First-principles data

Q: What does rev-vdW-DF2//r²SCAN+rVV10 give for the etch step (*Si)2SiCl2 + H2O(g) → (*Si)SiCl2(OH) + *SiH (H2O breaking the Si-Si back bond; once the site has reacted with 1 Cl2) on Si(100)-(2×1), with one Cl on each dimer atom (1.18 nm² cell) (remark: not checked against measurements; includes the strain of a crowded layer)?
A: The ΔE_ads prior to reaction (< 0 when bound) is -0.14 eV and the ΔE (separated reactants → product) is -1.38 eV.

Q: What does HSE06-D3(BJ)//r²SCAN+rVV10 with a ωB97M-V cluster correction give for the etch step (*O)2Si(OH)2 + H3PO4(g) → (*O)Si(OH)2(OPO(OH)2) + *OH (H3PO4 breaking the Si-O back bond) on α-quartz SiO2(0001) with a geminal silanol density of 9.7 nm⁻² (computational cell spanning 1.44 nm² in the surface plane) (remark: not checked against measurements)?
A: The ΔE_ads prior to reaction (< 0 when bound) is -1.00 eV and the ΔE (separated reactants → product) is 0.11 eV.